Simulation summary

[unimolecular rate theory on ωB97M(2)//PBE0-D3(BJ)] gaseous Ti(N(CH3)2)4, 10 Pa in 100 Pa of N2 (remark: the same calculation in ωB97M-V missed its lab check on main-group rates): log10 of the total rate of unimolecular breakdown in one step, in s⁻¹, at 100 °C = -10.2, log10 of the total rate of unimolecular breakdown in one step, in s⁻¹, at 200 °C = -3.9, log10 of the total rate of unimolecular breakdown in one step, in s⁻¹, at 300 °C = -0.7, log10 of the total rate of unimolecular breakdown in one step, in s⁻¹, at 400 °C = 1.4, T(k_tot = 0.01 s⁻¹) for one-step unimolecular decomposition = 250 °C
[unimolecular rate theory on CCSD(T)//PBE0-D3(BJ)] gaseous Al(CH3CH(CH2)CH3)2(CH3), 10 Pa in 100 Pa of N2 (remark: the same calculation in ωB97M-V missed its lab check on main-group rates): log10 of the total rate of unimolecular breakdown in one step, in s⁻¹, at 100 °C = -3.2, log10 of the total rate of unimolecular breakdown in one step, in s⁻¹, at 200 °C = 0.2, log10 of the total rate of unimolecular breakdown in one step, in s⁻¹, at 300 °C = 2.5, log10 of the total rate of unimolecular breakdown in one step, in s⁻¹, at 400 °C = 4.1, T(k_tot = 0.01 s⁻¹) for one-step unimolecular decomposition = 130 °C